formula, system, functional, remark, "infrared intensity (per cell, summed over both in-plane directions) [km/mol]"
"bare Si(100), with buckled dimers (p(2×2))", "band of the symmetric C-H stretch of CH3 bonded to Si (3 modes per cell) at the reacting site after the step SiMe3Cl → SiMe3* + Cl*, 1.2 nm² cell", DFT (PBEsol), "not checked against measurements; the product may have lower forms; rough, from few k-points", 19